initially bare GaAs(110), after adsorbing 11.8 H per nm², 1.35 nm² cell
functional: HSE06//r2SCAN+rVV10
remark: a rebuilt layer, which a real surface needn't reach; r2SCAN+rVV10 missed its lab check on level shifts
shift of the vacuum level from the unmodified surface, relative to the potential deep in the slab: 0.24 eV

diamond (100) surface, initially bare with (2×1) symmetric dimers, with 19.8 × 10¹⁴ Cl atoms/cm² adsorbed, 1.01 nm² supercell
functional: RPBE//r2SCAN+rVV10
remark: a rebuilt layer, which a real surface needn't reach; r2SCAN+rVV10 missed its lab check on level shifts; r2SCAN+rVV10's magnetism here may be an artefact
shift of the vacuum level from the unmodified surface, relative to the potential deep in the slab: 0.13 eV